## Sc4AsS3 (I4/mmm), (100) surface
r²SCAN results
E$_{surf}$: 0.64 J m⁻²

## Sc$_{2}$HfSe$_{4}$ (scandium hafnium selenide) (C2/m)
Meep, on r2SCAN results
WGP ER (λ = 248 nm): 43.2 dB
TM transmittance of the wire-grid polarizer at 248 nm: 43 %

## GdGaO$_{3}$ (gadolinium gallium oxide) (Pnma)
HSE06 results
site magnetic moment (max.): 6.87 μB
saturation magnetization: 0.00 T
FM stabilisation energy against the most favourable competing order: -1 meV per magnetic atom

## anti-bixbyite Mg$_{3}$N$_{2}$
DD-r2SCANH results
excess of the smallest direct bandgap over the fundamental bandgap at the DD-r2SCANH level: 0.00 eV